Simulation summary

Compound & Space group & Case & Theory & Distance of the chlorine atom from its nominal lattice position [Å] \\
\hline
zinc-blende aluminium phosphide & F-43m & chlorine-for-phosphorus substitution (Cl$_{P}$), in the q = +2 charge state & DFT-r2SCAN & 0.00 \\
4H-SiC & P63mc & Cl on C's site, 4H polytype, hexagonal (h) C site, charge +3 & DFT-r2SCAN & 0.01 \\
cubic BAs & F-43m & Cl on As's site, neutral, 2 unpaired electrons & DFT-r2SCAN & 0.39 \\
wurtzite AlN & P63mc & Cl on N's site, charge +2 & DFT-r2SCAN & 0.10 \\